PBEsol ΔSCF on r²SCAN geometries gives the S–O complex (S_Si–O_i) in c-Si (charge +2, atom: S with 4 Si at 2.33 to 2.47 Å and 1 O at 2.84 Å, part of the defect) (remark: such values missed their lab check, which had only other elements; one k-point can split like atoms by about 0.3 eV; less sure, as charge may have moved towards the hole) a ΔEB(S 2p) relative to S_Si (q = 0) of 1.20 eV.
PBEsol ΔSCF on r²SCAN geometries predicts that the P–H complex (P_S–H_i) in 2H-MoS2 (2H polytype, at the measured lattice, charge 0, atom: S with 3 Mo at 2.40 Å, 4.4 Å from the defect) (remark: such values missed their lab check, which had only other elements) has a S 2p binding energy shift with respect to the pristine bulk of -0.07 eV.
r²SCAN ΔSCF on HSE06+D3(BJ) geometries predicts that an S atom (bonded to 3 Mo at 2.39 Å; 1.5 Å into the monolayer MoS2 from the interface) in a stack of h-BN on monolayer MoS2 (remark: atoms' shifts narrowly missed their lab check; one small model of the interface) has a core-level S 2p binding-energy shift (relative to the mean line inside the monolayer MoS2) of 0.00 eV.
PBEsol ΔSCF on r²SCAN geometries gives the B–S complex (B_Si–S_O) in low quartz (SiO2) (charge -1, atom: S with 1 B at 2.02 Å and 1 Si at 2.04 Å, part of the defect) (remark: such values missed their lab check, which had only other elements) a ΔEB(S 2p) relative to S_O (q = 0) of -2.02 eV.
HSE06 ΔSCF on r²SCAN geometries predicts that a S atom occupying a Si lattice site (S_Si) in 4H-SiC (4H polytype, charge 0, on the Si site with 4 C at 1.88 to 1.89 Å, atom: S with 3 C at 1.80 to 1.81 Å, part of the defect) (remark: such values missed their lab check, which had only other elements) has a ΔEB(S 2p) relative to S_C (q = +2) of -0.09 eV.
PBEsol ΔSCF on r²SCAN geometries predicts that the S–H complex (S_Ge–H_i) in diamond-cubic Ge (at the measured lattice, charge +1, atom: S with 3 Ge at 2.39 Å, part of the defect) (remark: such values missed their lab check, which had only other elements; one k-point can split like atoms by about 0.3 eV; less sure, as charge may have moved towards the hole) has a ΔEB(S 2p) relative to S_Ge (q = 0) of 0.17 eV.
r²SCAN ΔSCF predicts that the S–F complex (S_O–F_i) in monoclinic HfO2 (P21/c) (charge +1, on the O site with 3 Hf at 2.04 to 2.14 Å, atom: S with 1 O at 1.72 Å and 5 Hf at 2.39 to 3.10 Å, part of the defect) (remark: such values missed their lab check, which had only other elements) has a ΔEB(S 2p) relative to S_O (q = 0) of 2.27 eV, a S 2p initial-state CLS vs. S_O (q = 0) of 2.22 eV and a final-state component of the S 2p CLS (vs. S_O with q = 0) of 0.05 eV.
HSE06 ΔSCF on r²SCAN geometries gives a S atom occupying a Si lattice site (S_Si) in zinc-blende Si0.5Ge0.5 (F-43m) (an ordered alloy, charge +2, atom: S with 4 Ge at 2.50 to 2.52 Å, part of the defect) (remark: such values missed their lab check, which had only other elements; one k-point can split like atoms by about 0.3 eV; less sure, as charge may have moved towards the hole) a ΔEB(S 2p) relative to S_Si (q = 0) of 1.33 eV.